{"compound": "Nb2WSi6", "space_group": "C222", "method": "OFR2", "remark": "doubtful: it includes the strain energy of another functional's geometry", "formation energy [eV per atom]": -0.4}
{"compound": "Sc2YN3", "space_group": "P21/m", "method": "HSE06", "remark": "doubtful: it includes the strain energy of another functional's geometry", "formation energy [eV per atom]": -2.0}
{"compound": "LiBeP", "space_group": "P-6m2", "method": "r²SCAN", "formation energy [eV per atom]": -0.6}
{"compound": "CaAl2S4 (calcium thioaluminate)", "space_group": "Cccm", "method": "PBEsol", "formation energy [eV per atom]": -1.4}
{"compound": "Sr5Mg", "space_group": "R32", "method": "MACE-MPA-0 (machine-learned potential)", "formation energy [eV per atom]": 0.1}
{"compound": "ScPdAg", "space_group": "Cmcm", "method": "PBEsol", "formation energy [eV per atom]": -0.6}
{"compound": "La2CuZn", "space_group": "R3m", "method": "rev-vdW-DF2", "remark": "doubtful: it includes the strain energy of another functional's geometry", "formation energy [eV per atom]": -0.2}
{"compound": "ordered PbS0.4Te0.6", "space_group": "C2/m", "method": "PET-OMat-S (machine-learned potential)", "formation energy [eV per atom]": -0.4}
{"compound": "Sc2Bi3Sb3S12", "space_group": "R3", "method": "r2SCAN+SOC", "remark": "doubtful: it includes the strain energy of another functional's geometry", "formation energy [eV per atom]": -0.7}
{"compound": "HgCd3S3Te", "space_group": "R3m", "method": "LDA", "remark": "doubtful: it includes the strain energy of another functional's geometry", "formation energy [eV per atom]": -0.5}
{"compound": "Li2In2S3Se", "space_group": "C2", "method": "rev-vdW-DF2", "remark": "doubtful: it includes the strain energy of another functional's geometry", "formation energy [eV per atom]": -1.0}
{"compound": "Tl2HfZrS4Cl2", "space_group": "Pm", "method": "r2SCAN+SOC", "formation energy [eV per atom]": -1.5}